Simulation summary

Q: What does DFT (r2SCAN) give for Ge3MoN3 (P-62m)?
A: The theoretical density is 5.89 g/cm3, the ΔE vs. competing phases is 167 meV per atom, the cohesive energy (E_coh) is 4.61 eV/atom and the DOS at the Fermi level is 0.12 per eV per atom.